DFT results

Compound & Space group & Case & Theory & Remark & Work function [eV] & lab value \\
\hline
HfZrCN & R3m & (11-20) face, 4.9 Å thick film & r²SCAN & - & 3.3 & - \\
MoPb2 & P6222 & (0001) surface, 5.0 Å film & PW91 & - & 3.6 & - \\
bcc Fe & Im-3m & (110) face, 13.8 Å thick film & PBE & - & 4.6 & work function = 5 eV (single crystal, (110) face) \\
D019 Ni3Sn & - & (0001) face, 10.6 Å thick film & PBE & - & 4.7 & - \\
PtAgCuZn & Pmm2 & (110) face, 11.2 Å thick film & r²SCAN & doubtful: the k-mesh, or the interpolation on it, may be too coarse & 4.9 & - \\
LiIn & Pm-3m & (110) surface, 9.4 Å film & PBEsol & - & 3.5 & - \\
TaTiC2 & P4/mmm & (110) surface, 4.4 Å film & PBE & - & 3.4 & - \\
ScV4N5 & P4/mmm & (101) surface, 5.6 Å film & PBE & doubtful: the cells may differ in a second way, such as a distortion that only some of them made, so their differences needn't come from the stated change & 3.5 & - \\
ordered Hf0.5Ti0.5N & P-6m2 & (11-20) face, 7.6 Å thick film & PBEsol & - & 3.9 & - \\
NiCu5 & C2/m & (010) face, 7.2 Å thick film & r²SCAN & - & 4.6 & - \\
L10 CoPt & P4/mmm & (110) surface, 5.6 Å film & PBEsol & - & 5.3 & - \\
PtSeTe & P3m1 & (11-20) face, 5.9 Å thick film & PBE & - & 5.0 & - \\